SOGGA run on Ga2RhV5 in P-4m2 finished: density of states within about 0.2 eV of the Fermi level = 0.663 states/eV per atom
r²SCAN+SOC run on BaSbAs in Amm2, P = 3 GPa (remark: doubtful) finished: density of states within about 0.2 eV of the Fermi level = 0.255 states/eV per atom
WC run on Pt4Cd in R-3m finished: density of states within about 0.2 eV of the Fermi level = 1.242 states/eV per atom
PBEsol run on Mg2LaCu2 in I4/mmm finished: density of states within about 0.2 eV of the Fermi level = 0.655 states/eV per atom, Drude plasma energy (mean over directions) = 5.280 eV, Drude plasma energy (in the basal plane) = 5.283 eV, Drude plasma energy (along c) = 5.275 eV, resistivity times mean free path, ρλ (mean over directions) = 10.60 10⁻¹⁶ Ω m², resistivity times mean free path, ρλ (in the basal plane) = 10.75 10⁻¹⁶ Ω m²
HSE06 run on Ba2IrZnN in P4/mmm finished: density of states within about 0.2 eV of the Fermi level = 0.423 states/eV per atom
LDA run on Ni2ZrSi2 in I4/mmm, keeping the TaNi2Si2 lattice finished: density of states within about 0.2 eV of the Fermi level = 0.711 states/eV per atom
HISS+SOC run on TaGeSi in Cmmm finished: density of states within about 0.2 eV of the Fermi level = 0.219 states/eV per atom
HISS run on WN in Cm finished: density of states within about 0.2 eV of the Fermi level = 0.087 states/eV per atom
LDA run on NbTiSiGe in Pmm2 finished: density of states within about 0.2 eV of the Fermi level = 0.605 states/eV per atom, mean Fermi velocity = 4.578 10⁵ m/s
LDA run on MgTi3N in Pm-3m finished: density of states within about 0.2 eV of the Fermi level = 0.578 states/eV per atom
WC run on PdY in Cmcm, -2.4% [010] uniaxial strain finished: density of states within about 0.2 eV of the Fermi level = 0.662 states/eV per atom, mean Fermi velocity = 4.783 10⁵ m/s
optB88-vdW run on Cu2HgSnSe2Te2 in Fmm2 finished: density of states within about 0.2 eV of the Fermi level = 0.135 states/eV per atom, shear modulus (Hill average) = 15.75 GPa, Young's modulus (Hill average) = 42.35 GPa, Poisson's ratio (Hill average) = 0.345, longitudinal speed of sound in a polycrystal = 3.293 km/s, transverse speed of sound in a polycrystal = 1.603 km/s
PBEsol run on Pd2CdCu3 in P4/mmm finished: density of states within about 0.2 eV of the Fermi level = 0.288 states/eV per atom, Drude plasma energy (mean over directions) = 6.090 eV, Drude plasma energy (in the basal plane) = 6.356 eV, Drude plasma energy (along c) = 5.521 eV, resistivity times mean free path, ρλ (mean over directions) = 11.09 10⁻¹⁶ Ω m², resistivity times mean free path, ρλ (in the basal plane) = 10.03 10⁻¹⁶ Ω m²
PBEsol run on ZnNi2V in P4/mmm, keeping the VRu2Zn lattice finished: density of states within about 0.2 eV of the Fermi level = 1.230 states/eV per atom, mean Fermi velocity = 2.190 10⁵ m/s, spin polarisation near the Fermi level = 13.44 %, largest spin moment on one atom = 0.698 μB, Drude plasma energy (mean over directions) = 4.218 eV, Drude plasma energy (in the basal plane) = 4.117 eV
vdW-DF3-opt2 run on NiMoTi in I4mm finished: density of states within about 0.2 eV of the Fermi level = 0.955 states/eV per atom, mean Fermi velocity = 2.720 10⁵ m/s
WC run on rutile ruthenium(IV) oxide finished: density of states within about 0.2 eV of the Fermi level = 0.571 states/eV per atom
r2SCAN run on InRh2Ta2 in I4/mmm finished: density of states within about 0.2 eV of the Fermi level = 0.675 states/eV per atom, Drude plasma energy (mean over directions) = 3.656 eV, Drude plasma energy (in the basal plane) = 3.498 eV, Drude plasma energy (along c) = 3.954 eV, resistivity times mean free path, ρλ (mean over directions) = 13.88 10⁻¹⁶ Ω m², resistivity times mean free path, ρλ (in the basal plane) = 15.37 10⁻¹⁶ Ω m²
r2SCAN run on InCu2Rh in P4/mmm, ε = +2.4% along [001], all other strain components zero finished: density of states within about 0.2 eV of the Fermi level = 0.224 states/eV per atom, mean Fermi velocity = 7.160 10⁵ m/s, energy relative to the unstrained cell = 5.119 meV/atom, uniaxial stress, positive in tension = 4.684 GPa
rev-vdW-DF2 run on Sn3SiGe4 in Amm2, +1% biaxial strain in the (100) plane finished: density of states within about 0.2 eV of the Fermi level = 0.112 states/eV per atom, energy relative to the unstrained cell = 1.758 meV/atom, mean in-plane stress, positive in tension = 0.915 GPa
mBEEF run on RhNiCu2 in Fm-3m finished: density of states within about 0.2 eV of the Fermi level = 0.907 states/eV per atom, mean Fermi velocity = 2.356 10⁵ m/s, spin polarisation near the Fermi level = -59.47 %, largest spin moment on one atom = 0.945 μB
r2SCAN run on Ga2PSb in P3m1, -0.5% [1-100] uniaxial strain finished: density of states within about 0.2 eV of the Fermi level = 0.023 states/eV per atom, energy relative to the unstrained cell = 0.200 meV/atom, uniaxial stress, positive in tension = -0.539 GPa
HSE06 run on Ga2Au2Ir2TiHf in P-4m2 finished: density of states within about 0.2 eV of the Fermi level = 0.358 states/eV per atom
r2SCAN run on Cu2HfAs2 in P-3m1 finished: density of states within about 0.2 eV of the Fermi level = 0.120 states/eV per atom
optB88-vdW run on ZnCuPtW in F-43m finished: density of states within about 0.2 eV of the Fermi level = 0.841 states/eV per atom, mean Fermi velocity = 3.128 10⁵ m/s